{"compound": "Ba2ZnSbS5", "space_group": "Cmc21", "method": "r2SCAN+rVV10", "quadrupole coupling size (Sb) [MHz]": 133, "highest NQR line (Sb) [MHz]": 39.6}
{"compound": "Sc3Au2In3", "space_group": "#189", "method": "r2SCAN meta-GGA", "plasma frequency [eV]": 4.03, "rms Fermi velocity [×10⁵ m/s]": 5.25, "resistivity times mean free path [×10⁻¹⁶ Ω m²]": 16.6, "lowest plasma frequency [eV]": 2.97, "highest plasma frequency [eV]": 5.57, "resistivity times mean free path along best axis [×10⁻¹⁶ Ω m²]": 9.87}
{"compound": "C7H7BrOS", "space_group": "#19", "method": "r2SCAN+rVV10", "field gradient Vzz (O) [×10²¹ V/m²]": 16.3, "field gradient's asymmetry (O)": 0.28, "quadrupole coupling size (O) [MHz]": 10.1, "highest NQR line (O) [MHz]": 2.99, "field gradient Vzz (S) [×10²¹ V/m²]": -19.2, "field gradient's asymmetry (S)": 0.27}
{"compound": "La6As2PTe3", "space_group": "C2/m", "method": "r2SCAN+rVV10", "bulk modulus [GPa]": 67}
{"compound": "NiIr3Zn4", "space_group": "I4/mmm", "method": "r2SCAN meta-GGA", "permittivity at 633 nm (ε1)": -3.4, "permittivity at 633 nm (ε2)": 15}
{"compound": "MgAg2Ga3", "space_group": "#65", "method": "r2SCAN meta-GGA", "permittivity at 633 nm (ε1)": -33, "permittivity at 633 nm (ε2)": 16}
{"compound": "RaLu2F8", "space_group": "#12", "method": "r2SCAN meta-GGA", "elastic constant (C44) [GPa]": 41.2, "elastic constant (C55) [GPa]": 46.9, "elastic constant (C66) [GPa]": 23.9, "elastic constant (C15) [GPa]": 0.0, "elastic constant (C25) [GPa]": -16.4, "elastic constant (C35) [GPa]": -15.9}
{"compound": "hexagonal La2O2S", "method": "r2SCAN meta-GGA", "hole mass (in the ab plane) [m_e]": 1.5, "hole mass (along c) [m_e]": 3.1}